Computed values

Ca2SiO4 (P-3m1) by r2SCAN meta-GGA -> heat of formation -3.20 eV atom⁻¹ [observed: Ca2SiO4 (β, P21/c): formation enthalpy -2308.5 kJ/mol, or -3.418 eV/atom (298 K)]
ZrIrSn (P-62c) by HSE06 hybrid DFT -> calculated band gap 0.00 eV
iron oxide (Fe7O12) (P-1) by r2SCAN+U -> magnetization M 0.21 μB per atom
NaB2F7 (Cmcm) by DFT (PBE) -> atomic volume 16.2 Å^3/atom
PaNbO4Cl2 (P-1), spin-paired calculation by r2SCAN+rVV10 -> atomic volume 19.7 Å^3/atom
bismuth cobalt fluoride (BiCoF8) (Cmmm) by r2SCAN+U -> atomic volume 13.5 Å^3/atom
Li2Y3CuGe3 (Amm2) by r2SCAN meta-GGA -> atomic volume 19.8 Å^3/atom
nickel cobalt germanide (Ni2CoGe) (I4/mmm) by r2SCAN meta-GGA -> heat of formation -0.11 eV atom⁻¹
Al3HTe4 (Cm), spin-paired calculation by HSE06 hybrid DFT -> atomic volume 32.0 Å^3/atom
scandium iron phosphide (ScFe4P2) (P4_2/mnm), double counting: fixed, kelvin: 600 by PBEsol+DMFT at 600 K with a fixed double counting, paramagnetic -> gap in the paramagnetic DMFT spectral function 0.0 eV, DMFT mass enhancement 2.2, coefficient of the T-linear electronic heat capacity per formula unit in DMFT 58.0 mJ/(mol K²), largest persistent on-site moment along one axis in the paramagnetic DMFT solution 0.9 Bohr magnetons, highest DMFT-calculated instantaneous local moment along the quantization axis 1.99 Bohr magnetons
potassium thallium silver selenide (KTlAg2Se2) (P2_1/m) by DFT (PBEsol) -> density 7.19 g/cc
barium cadmium oxide (BaCdO2) (P6_3/mmc) by r2SCAN meta-GGA -> density 5.12 g/cc, decomposition energy ΔEd (compound minus competing phases) 219 meV per atom, E_coh 4.03 eV atom⁻¹